Bi5Sb3S6Se6, sheet
functional: LDA
remark: doubtful: it includes the strain energy of another functional's geometry
ΔE_mix vs. isostructural 2D Bi4S3Se3 and 2D Sb4S3Se3: 1.685 meV per atom